Simulation summary

Crystal; Symmetry; System; Method; Remark; Result
VH4O2Cl2; C2/m, No. 12; -; LDA+U; not the ground state; maximum site-projected spin moment 2.593 μB
BaMgSi; Pnma, No. 62; (0 1 0) slab, 11.9 Å film; HSE; -; ionisation energy 3.1 eV
Ca3RhCu; Pmmn, No. 59; (0 0 1) slab, 19.4 Å film; GAM; -; WF 3.1 eV
CaNbB4; P6/mmm, No. 191; (11-20) slab, 9.3 Å film; HSE12s; -; WF 3.6 eV